First-principles data

At the DD-RSH-CAM level, a substitutional beryllium dopant in diamond-cubic germanium (space group Fd-3m) shows a r_min(Be–Ge), charge state q = -2 of 2.23 angstrom and a Be displacement from the ideal lattice site, charge state -2 of 0.08 angstrom.